DFT results

We ran DFT (PBEsol) on a Si_Al center (next to 4 Al, 2 Mo and 6 Ti) in monoclinic Ti₄MoAl₃ (space group Cm) (1 in 15) and found that its DOS within ~0.4 eV of EF is 0.840 states/eV per atom.
We ran TASK on a Snᵢ⁰ center in monoclinic ZrSnS₂Te₂ (space group Cm) (24-atom cell) and found that its calculated ε(lowest unoccupied) − ε(highest occupied) is 0.000 eV.
When rhombohedral Ge₅SSe₃Te (112̄0) (space group R3m) (4.0 Å film) is calculated with r2SCAN meta-GGA, the electron affinity χ is 3.92 eV.
When a Zn_Co center (next to 11 Co and 1 Si) in tetragonal Co₈Si (space group I4/mmm) (1 in 24) is calculated with DFT (PBEsol), the ΔE_sub is 0.25 eV.
When ThCr2Si2-type TbIr₂Si₂ is calculated with HISS, the DOS within ~0.2 eV of EF is 0.225 states/eV per atom, the spin polarization ratio near the Fermi energy is 11.68 % and the largest local magnetic moment (spin contribution) is 6.058 Bohr magnetons. When TbIr2Si2 (I4/mmm) is measured, the ordered moment is 8.1 μB (I, for Tb).
We ran N12-SX on Li5CuO4 (space group C2/m) and found that its calculated band gap is 2.94 eV.
When a Pb_Al center in Ta₄AlC₃ MAX phase (25% Pb) is calculated with vdW-DF3-opt2, the DOS within ~0.4 eV of EF is 0.325 states/eV per atom.
When orthorhombic Ti₃Ni (0 0 1) (space group Cmcm) (8.2 Å film) is calculated with r2SCAN meta-GGA, the work function φ is 3.91 eV.